Simulation summary

* GdTixGa1−xO3 (x = 0.5) in Pnma, no. 62, disordered solid solution: r²SCAN+U mean Ti–O NN distance 2.04 Å, mean Ga–O NN distance 2.00 Å
* Al3.75Ni0.25C3 in R-3m, no. 166, disordered solid solution: r2SCAN mean Al–C NN distance 2.05 Å, mean Ni–C NN distance 2.08 Å
* CuxAg1−xGaTe2 (x = 0.1) in I-42d, no. 122, disordered solid solution: r²SCAN+rVV10 mean Cu–Te NN distance 2.59 Å, mean Ag–Te NN distance 2.76 Å
* Zr(Te1−xSx)2 (x = 0.2595) in P-3m1, no. 164, disordered solid solution: r²SCAN+rVV10 mean Zr–Te NN distance 2.91 Å, mean Zr–S NN distance 2.57 Å
* Cu2Hg0.25Mn0.75SiSe4 in Pmn21, no. 31, disordered solid solution: r2SCAN mean Hg–Se NN distance 2.67 Å, mean Mn–Se NN distance 2.55 Å
* CuGaTeS in I-42d, no. 122, disordered solid solution: r²SCAN+rVV10 mean Cu–Te NN distance 2.56 Å, mean Cu–S NN distance 2.31 Å, mean Ga–Te NN distance 2.59 Å, mean Ga–S NN distance 2.34 Å
* PbxSr1−xTe (x = 0.743) in Fm-3m, no. 225, disordered solid solution: r²SCAN+rVV10 mean Pb–Te NN distance 3.26 Å, mean Sr–Te NN distance 3.30 Å
* Sr3V1.5P0.5O8 in R-3m, no. 166, disordered solid solution: r2SCAN mean V–O NN distance 1.71 Å, mean P–O NN distance 1.55 Å
* V0.65Ti0.35O2 in Pnma, random alloy: r²SCAN+U mean V–O NN distance 1.94 Å, mean Ti–O NN distance 1.97 Å
* MnxTi1−xB (x = 0.75) in Pnma, no. 62, disordered solid solution: r2SCAN mean Mn–B NN distance 2.22 Å, mean Ti–B NN distance 2.27 Å
* AgGa(Te1−xSx)2 (x = 0.75) in I-42d, no. 122, disordered solid solution: r²SCAN+rVV10 mean Ag–Te NN distance 2.77 Å, mean Ag–S NN distance 2.56 Å, mean Ga–Te NN distance 2.58 Å, mean Ga–S NN distance 2.30 Å
* Cu3As0.875Sb0.125Se4 in I-42m, random alloy: r2SCAN mean As–Se NN distance 2.46 Å, mean Sb–Se NN distance 2.59 Å
* La0.5Dy1.5O3 in Ia-3, random alloy: r2SCAN mean La–O NN distance 2.41 Å, mean Dy–O NN distance 2.30 Å
* GexSn1−xS (x = 0.893) in Pnma, no. 62, disordered solid solution: r²SCAN+rVV10 mean Ge–S NN distance 2.43 Å, mean Sn–S NN distance 2.63 Å
* CoPt0.75Sn0.25F6 in R-3, random alloy: r²SCAN+U mean Pt–F NN distance 1.95 Å, mean Sn–F NN distance 1.97 Å
* MgTi0.125Ge0.875O3 in R-3, random alloy: r2SCAN mean Ti–O NN distance 1.96 Å, mean Ge–O NN distance 1.91 Å
* Zr0.952Mo0.048S2 in P-3m1, random alloy: r²SCAN+rVV10 mean Zr–S NN distance 2.56 Å, mean Mo–S NN distance 2.48 Å
* ZnS1−xOx (x = 0.067) in P63mc, no. 186, disordered solid solution: r2SCAN mean Zn–S NN distance 2.33 Å, mean Zn–O NN distance 2.05 Å
* ZnSn0.625Ge0.375As2 in I-42d, random alloy: r²SCAN+rVV10 mean Sn–As NN distance 2.60 Å, mean Ge–As NN distance 2.45 Å
* ScxBi1−xVO4 (x = 0.875) in I41/amd, no. 141, disordered solid solution: r2SCAN mean Sc–O NN distance 2.26 Å, mean Bi–O NN distance 2.40 Å
* ScxY1−xN (x = 0.892) in Fm-3m, no. 225, disordered solid solution: r2SCAN mean Sc–N NN distance 2.27 Å, mean Y–N NN distance 2.34 Å
* V3Ge0.25Ga0.75 in Pm-3n, no. 223, disordered solid solution: r2SCAN mean V–Ge NN distance 2.68 Å, mean V–Ga NN distance 2.69 Å
* PbxSn1−xO (x = 0.25) in P4/nmm, no. 129, disordered solid solution: r²SCAN+rVV10 mean Pb–O NN distance 2.35 Å, mean Sn–O NN distance 2.21 Å
* Ta0.5W0.5Se2 in P63/mmc, random alloy: r²SCAN+rVV10 mean Ta–Se NN distance 2.58 Å, mean W–Se NN distance 2.55 Å
* ZrxNb1−xO2 (x = 0.938) in P21/c, no. 14, disordered solid solution: r2SCAN mean Zr–O NN distance 2.16 Å, mean Nb–O NN distance 2.13 Å
* SrxBa1−xO2 (x = 0.743) in I4/mmm, no. 139, disordered solid solution: r2SCAN mean Sr–O NN distance 2.68 Å, mean Ba–O NN distance 2.75 Å
* PbxMg1−xS (x = 0.636) in Fm-3m, no. 225, disordered solid solution: r²SCAN+rVV10 mean Pb–S NN distance 2.95 Å, mean Mg–S NN distance 2.73 Å
* BexAg1−xSe (x = 0.967) in F-43m, no. 216, disordered solid solution: r2SCAN (remark: Its Ag was calculated without spin, though such an ion may have a moment. In our three tests the state with spin was the lower, so these values may be a wrong state's) mean Be–Se NN distance 2.24 Å, mean Ag–Se NN distance 2.52 Å
* MgTe0.756Se0.244 in F-43m, random alloy: r²SCAN+rVV10 mean Mg–Te NN distance 2.78 Å, mean Mg–Se NN distance 2.60 Å
* ZnSn(Sb1−xAsx)2 (x = 0.104) in I-42d, no. 122, disordered solid solution: r²SCAN+rVV10 mean Zn–Sb NN distance 2.63 Å, mean Zn–As NN distance 2.48 Å, mean Sn–Sb NN distance 2.82 Å, mean Sn–As NN distance 2.66 Å
* YxBi1−xVO4 (x = 0.25) in I41/amd, no. 141, disordered solid solution: r2SCAN mean Y–O NN distance 2.38 Å, mean Bi–O NN distance 2.44 Å
* BaxCa1−xO (x = 0.246) in Fm-3m, no. 225, disordered solid solution: r2SCAN mean Ba–O NN distance 2.64 Å, mean Ca–O NN distance 2.46 Å